* trigonal Zr6Tc5Au (0001) (#164): r2SCAN surface energy σ 1.9 J/m2
* cubic Sc2Ir6B (111) (#225): PBEsol surface energy σ 2.7 J/m2